clean (110) surface of NiAl, surface Ni atom (bonded to 6 Al and 3 Ni, and to N of the adsorbate; 0.2 Å below the adsorbate-free surface's top heavy atom; one of 2 alike) beside reacted NF3 (split into N (on Al and Ni) and 3 × F (on Al)), adsorbed at an areal density of 1.08/nm²; r2SCAN+rVV10 (remark: other products may be lower); shortest bond length Ni-Al 2.25 Å; longest bond length Ni-Al 2.78 Å; shortest bond length Ni-Ni 2.49 Å; longest bond length Ni-Ni 2.82 Å; bond length Ni-N (to the adsorbate) 1.86 Å